DFT results

Si6Sn5Ge (No. 157)
functional: r2SCANh
remark: doubtful: it includes the strain energy of another functional's geometry
energy of mixing from SiSn and SiGe in the P63mc structure: 11.93 meV/atom

Si6SnGe5 (P31m)
functional: DFT (PBEsol)
energy of mixing from SiSn and SiGe in the P63mc structure: 10.71 meV/atom